1. Si adatom on Fe2P-structured Pd2Si(0001) with mixed Pd–Si termination, non-reconstructed surface, lowest-γ termination: r²SCAN + transition-state theory with r²SCAN vibrations (remark: this method missed its lab check on pure metals' adatoms; the vibrations may not be converged with the k-points; the crystal distorts easily, so it may depend on the cell; may be far off, as the crystal is nearly unstable) log10 of the surface-defect hopping diffusivity in cm²/s at 300 °C -10.3, log10 of the surface mass-transport diffusivity δD (cm³/s) at 100 °C, stoichiometric crystal -32.0, log10 of the surface mass-transport diffusivity δD (cm³/s) at 300 °C, stoichiometric crystal -24.1, log10 of the surface mass-transport diffusivity δD (cm³/s) at 400 °C, stoichiometric crystal -22.0
2. TaSi2 [P6222], Si self-interstitial (Si_i): RPBE + transition-state theory with r²SCAN vibrations (remark: the same calculation in r2SCAN missed its lab check on diffusion in compounds) log10 of the basal-plane defect diffusion coefficient in cm²/s at 300 °C -5.8
3. Ni vacancy on Ni/Si-terminated δ-Ni2Si(101), non-reconstructed surface, lowest-γ termination: r²SCAN + transition-state theory with r²SCAN vibrations (remark: this method missed its lab check on pure metals' adatoms) log10 of the [010]-direction defect diffusion coefficient in cm²/s at 300 °C -9.3, log10 of the mass-transfer surface diffusivity δs·Ds in cm^3/s along [010] at 100 °C, stoichiometric composition -26.6, log10 of the mass-transfer surface diffusivity δs·Ds in cm^3/s along [010] at 300 °C, stoichiometric composition -20.7, log10 of the mass-transfer surface diffusivity δs·Ds in cm^3/s along [010] at 400 °C, stoichiometric composition -19.1
4. Cu3Al [Pmmn], Cu–vacancy pair on the Al sublattice, a < b setting: RPBE + transition-state theory with r²SCAN vibrations (remark: the same calculation in r2SCAN missed its lab check on diffusion in compounds; its lowest form is Cu vacancy plus 2 × Cu on Al's site) lg D of the migrating defect in the [100] direction (a axis), D in cm² s⁻¹, 300 °C -10.1
5. Si vacancy on Rh-terminated Pnma Rh2Si(100), non-reconstructed surface, lowest-γ termination: RPBE + transition-state theory with r²SCAN vibrations (remark: the same calculation in r2SCAN missed its lab check on pure metals' adatoms) log10 of the single-defect diffusivity transverse to [010] in cm² s⁻¹ at 300 °C -17.9, log10 of the surface diffusion coefficient for mass transport times layer thickness, δD_s in cm³/s, at 100 °C across [010] for the stoichiometric crystal -43.2, log10 of the surface diffusion coefficient for mass transport times layer thickness, δD_s in cm³/s, at 300 °C across [010] for the stoichiometric crystal -31.2, log10 of the surface diffusion coefficient for mass transport times layer thickness, δD_s in cm³/s, at 400 °C across [010] for the stoichiometric crystal -27.9
6. adsorbed Al atom on Al/Ru-terminated Ru2Al3(110) (Os2Al3 structure), ideal bulk termination: r²SCAN + transition-state theory with r²SCAN vibrations (remark: this method missed its lab check on pure metals' adatoms; this ideal face wouldn't be stable in equilibrium; uses lower magnetic states in which it wasn't relaxed) log10 of the [-110]-direction defect diffusion coefficient in cm²/s at 300 °C -11.5
7. Al vacancy on Al-terminated θ-CuAl2(211), non-reconstructed surface, lowest-γ termination: r²SCAN + transition-state theory with r²SCAN vibrations (remark: this method missed its lab check on pure metals' adatoms; this ideal face wouldn't be stable in equilibrium) log10 of the [-111]-direction defect diffusion coefficient in cm²/s at 300 °C -5.3, log10 of the mass-transfer surface diffusivity δs·Ds in cm^3/s along [-111] at 100 °C, stoichiometric composition -20.5, log10 of the mass-transfer surface diffusivity δs·Ds in cm^3/s along [-111] at 300 °C, stoichiometric composition -16.7, log10 of the mass-transfer surface diffusivity δs·Ds in cm^3/s along [-111] at 400 °C, stoichiometric composition -15.6
8. the Ir adatom on fcc Ir(331), ideal cut: RPBE + transition-state theory with r²SCAN vibrations (remark: the same calculation in r2SCAN missed its lab check) log10 of the single-defect diffusivity transverse to [-110] in cm² s⁻¹ at 300 °C -14.1, log10 of the surface mass-transport diffusion coefficient δD across [-110] in cm³/s at 100 °C -37.8, log10 of the surface mass-transport diffusion coefficient δD across [-110] in cm³/s at 300 °C -27.7, log10 of the surface mass-transport diffusion coefficient δD across [-110] in cm³/s at 400 °C -24.9
9. atomic aluminum adsorbed on the Al-terminated (101) surface of Al4Ca in the I4/mmm structure, non-reconstructed surface, lowest-γ termination: PBEsol + transition-state theory with r²SCAN vibrations (remark: the same calculation in r2SCAN missed its lab check on pure metals' adatoms; this ideal face wouldn't be stable in equilibrium) log10 of the [010]-direction defect diffusion coefficient in cm²/s at 300 °C -4.9
10. Al3Nb [I4/mmm], Al-site vacancy (VAl), Al3Ti-type structure: RPBE + transition-state theory with r²SCAN vibrations (remark: the same calculation in r2SCAN missed its lab check on diffusion in compounds) log10 of the basal-plane defect diffusion coefficient in cm²/s at 300 °C -9.4
11. Al adatom on the Al/Li-terminated (111) surface of Cu3Au-type Al3Li, top atoms rearranged into the most stable geometry found in the bulk-terminated surface cell: RPBE + transition-state theory with r²SCAN vibrations (remark: the same calculation in r2SCAN missed its lab check on pure metals' adatoms; its lowest form is Al on Li's site plus Li adatom; this form of the face wouldn't be stable in equilibrium) log10 of the [10-1]-direction defect diffusion coefficient in cm²/s at 300 °C -9.8, log10 of the mass-transfer surface diffusivity δs·Ds in cm^3/s along [10-1] at 100 °C, stoichiometric composition -26.9, log10 of the mass-transfer surface diffusivity δs·Ds in cm^3/s along [10-1] at 300 °C, stoichiometric composition -20.8, log10 of the mass-transfer surface diffusivity δs·Ds in cm^3/s along [10-1] at 400 °C, stoichiometric composition -19.1
12. Si vacancy on the Si-terminated B20-RhSi(111) surface, non-reconstructed surface, lowest-γ termination: RPBE + transition-state theory with r²SCAN vibrations (remark: the same calculation in r2SCAN missed its lab check on pure metals' adatoms; this ideal face wouldn't be stable in equilibrium) log10 of the surface-defect hopping diffusivity in cm²/s at 300 °C -10.8, log10 of the surface mass-transport diffusivity δD (cm³/s) at 100 °C, stoichiometric crystal -28.3, log10 of the surface mass-transport diffusivity δD (cm³/s) at 300 °C, stoichiometric crystal -22.1, log10 of the surface mass-transport diffusivity δD (cm³/s) at 400 °C, stoichiometric crystal -20.4
13. Hf adatom on CrB-structured HfAl(001) with mixed Al–Hf termination, ideal bulk termination: PBEsol + transition-state theory with r²SCAN vibrations (remark: the same calculation in r2SCAN missed its lab check on pure metals' adatoms; its lowest form is Hf on Al's site plus Al adatom; this ideal face wouldn't be stable in equilibrium) log10 of the [100]-direction defect diffusion coefficient in cm²/s at 300 °C -14.9
14. isolated Cu adatom on an (100)-oriented fcc Cu surface, ideal bulk termination: RPBE + transition-state theory with r²SCAN vibrations (remark: the same calculation in r2SCAN missed its lab check) log10 of the surface-defect hopping diffusivity in cm²/s at 300 °C -6.7, log10 of the surface mass-transport diffusion coefficient δD in cm³/s at 100 °C -23.9, log10 of the surface mass-transport diffusion coefficient δD in cm³/s at 300 °C -19.0, log10 of the surface mass-transport diffusion coefficient δD in cm³/s at 400 °C -17.6
15. Mo3Si [Pm-3n], molybdenum–silicon divacancy: RPBE + transition-state theory with r²SCAN vibrations (remark: the same calculation in r2SCAN missed its lab check on diffusion in compounds) log₁₀ of the defect's own diffusivity (cm²/s, not multiplied by defect concentration) at 300 °C -17.5
16. the Cu adatom on Al-terminated C2/m CuAl(11-1), top atoms shifted to the lowest form found in the cut's own cell, cell with β = 125°: r²SCAN + transition-state theory with r²SCAN vibrations (remark: this method missed its lab check on pure metals' adatoms; its lowest form is Cu on Al's site plus Al adatom; a lower form of the defect may exist; this form of the face wouldn't be stable in equilibrium; the path runs obliquely to this direction) log10 of the [1-10]-direction defect diffusion coefficient in cm²/s at 300 °C -7.8, log10 of the mass-transfer surface diffusivity δs·Ds in cm^3/s along [1-10] at 100 °C, stoichiometric composition -26.1, log10 of the mass-transfer surface diffusivity δs·Ds in cm^3/s along [1-10] at 300 °C, stoichiometric composition -20.5, log10 of the mass-transfer surface diffusivity δs·Ds in cm^3/s along [1-10] at 400 °C, stoichiometric composition -19.0
17. Ta2Si [I4/mcm], Ta-site vacancy (VTa): r²SCAN + transition-state theory with r²SCAN vibrations (remark: this method missed its lab check on diffusion in compounds) log10 of the basal-plane defect diffusion coefficient in cm²/s at 300 °C -28.8
18. Hf2Si [I4/mcm], Si self-interstitial (Si_i): r²SCAN + transition-state theory with r²SCAN vibrations (remark: this method missed its lab check on diffusion in compounds; a lower path may exist) log10 of the basal-plane defect diffusion coefficient in cm²/s at 300 °C -16.3
19. Os2Al3 [I4/mmm], Os on Al's site paired with one Al vacancy: RPBE + transition-state theory with r²SCAN vibrations (remark: the same calculation in r2SCAN missed its lab check on diffusion in compounds; its lowest form is Os vacancy plus 2 × Os on Al's site; a lower path may exist; uses lower magnetic states in which it wasn't relaxed) lg D of the migrating defect in the [001] direction (c axis), D in cm² s⁻¹, 300 °C -25.2
20. Re2Al [I4/mmm], Al–vacancy pair on the Re sublattice: RPBE + transition-state theory with r²SCAN vibrations (remark: the same calculation in r2SCAN missed its lab check on diffusion in compounds) log10 of the basal-plane defect diffusion coefficient in cm²/s at 300 °C -21.5
21. Al surface vacancy on Al/Sc-terminated L1_2-Al3Sc(211), non-reconstructed surface, lowest-γ termination: RPBE + transition-state theory with r²SCAN vibrations (remark: the same calculation in r2SCAN missed its lab check on pure metals' adatoms; a lower path may exist) log10 of the single-defect diffusivity transverse to [01-1] in cm² s⁻¹ at 300 °C -19.2, log10 of the surface diffusion coefficient for mass transport times layer thickness, δD_s in cm³/s, at 100 °C across [01-1] for the stoichiometric crystal -46.8, log10 of the surface diffusion coefficient for mass transport times layer thickness, δD_s in cm³/s, at 300 °C across [01-1] for the stoichiometric crystal -33.2, log10 of the surface diffusion coefficient for mass transport times layer thickness, δD_s in cm³/s, at 400 °C across [01-1] for the stoichiometric crystal -29.4
22. ZrSi [Cmcm], Si-site vacancy (VSi): PBEsol + transition-state theory with r²SCAN vibrations (remark: the same calculation in r2SCAN missed its lab check on diffusion in compounds) lg D of the migrating defect in the [100] direction (a axis), D in cm² s⁻¹, 300 °C -34.7
23. Mo3Al [Pm-3n], Al–vacancy pair on the Mo sublattice: r²SCAN + transition-state theory with r²SCAN vibrations (remark: this method missed its lab check on diffusion in compounds) log₁₀ of the defect's own diffusivity (cm²/s, not multiplied by defect concentration) at 300 °C -30.0
24. PtAl2 [Fm-3m], Al self-interstitial (Al_i): r²SCAN + transition-state theory with r²SCAN vibrations (remark: this method missed its lab check on diffusion in compounds) log₁₀ of the defect's own diffusivity (cm²/s, not multiplied by defect concentration) at 300 °C -13.4
25. CoSi [P213], Si-site vacancy (VSi): r²SCAN + transition-state theory with r²SCAN vibrations (remark: this method missed its lab check on diffusion in compounds; the vibrations' electronic state is unsure) log₁₀ of the defect's own diffusivity (cm²/s, not multiplied by defect concentration) at 300 °C -10.9
26. Zr2Si [I4/mcm], interstitial Zr: RPBE + transition-state theory with r²SCAN vibrations (remark: the same calculation in r2SCAN missed its lab check on diffusion in compounds) lg D of the migrating defect in the [001] direction (c axis), D in cm² s⁻¹, 300 °C -4.9
27. Al adatom on Al2La(331) (C15 phase, La-terminated), non-reconstructed surface, lowest-γ termination: r²SCAN + transition-state theory with r²SCAN vibrations (remark: this method missed its lab check on pure metals' adatoms; a lower path may exist; uses lower magnetic states in which it wasn't relaxed; this ideal face wouldn't be stable in equilibrium) log10 of the single-defect diffusivity transverse to [-110] in cm² s⁻¹ at 300 °C -18.3
28. OsSi [Pm-3m], Si self-interstitial (Si_i): PBEsol + transition-state theory with r²SCAN vibrations (remark: the same calculation in r2SCAN missed its lab check on diffusion in compounds; the barrier is too low for transition-state theory) log₁₀ of the defect's own diffusivity (cm²/s, not multiplied by defect concentration) at 300 °C -3.7
29. CaSi2 [R-3m], Ca vacancy: r²SCAN + transition-state theory with r²SCAN vibrations (remark: this method missed its lab check on diffusion in compounds; a lower path may exist) lg D of the migrating defect in the [001] direction (c axis), D in cm² s⁻¹, 300 °C -46.0
30. Al3Zr [I4/mmm], Al-site vacancy (VAl), Strukturbericht D0_23: r²SCAN + transition-state theory with r²SCAN vibrations (remark: this method missed its lab check on diffusion in compounds) log10 of the basal-plane defect diffusion coefficient in cm²/s at 300 °C -10.9
31. atomic Si(ads) on the Si-terminated (101) plane of ThSi2-type LaSi2, top atoms rearranged into the most stable geometry found in the bulk-terminated surface cell: r²SCAN + transition-state theory with r²SCAN vibrations (remark: this method missed its lab check on pure metals' adatoms; a lower path may exist) log10 of the [010]-direction defect diffusion coefficient in cm²/s at 300 °C -6.4, log10 of the mass-transfer surface diffusivity δs·Ds in cm^3/s along [010] at 100 °C, stoichiometric composition -20.4, log10 of the mass-transfer surface diffusivity δs·Ds in cm^3/s along [010] at 300 °C, stoichiometric composition -16.7, log10 of the mass-transfer surface diffusivity δs·Ds in cm^3/s along [010] at 400 °C, stoichiometric composition -15.7
32. Ru2Si [Pnma], Ru self-interstitial (Ru_i): r²SCAN + transition-state theory with r²SCAN vibrations (remark: this method missed its lab check on diffusion in compounds; its lowest form is Ru on Si's site plus Si interstitial) log₁₀ of the defect's own diffusivity parallel to b (cm²/s, not multiplied by defect concentration) at 300 °C -10.9